r²SCAN run on DyIr2Si2 (No. 129) finished: elastic constant (C11) = 282 GPa, elastic constant (C12) = 157 GPa, elastic constant (C13) = 148 GPa, elastic constant (C33) = 299 GPa, elastic constant (C44) = 72.6 GPa, elastic constant (C66) = 74.2 GPa
r²SCAN run on La4IrCu (No. 11), 193Ir Mössbauer parameters finished: isomer shift against Ir metal (Ir) = 2.95 mm/s
r²SCAN run on CaFe2Al2B (No. 123) finished: reflectance (450 nm) = 40 %, reflectance (550 nm) = 42 %, reflectance (633 nm) = 44 %, reflectance (650 nm) = 44 %
HSE run on Rb3LaF6 (C2/m) finished: calculated band gap = 7.80 eV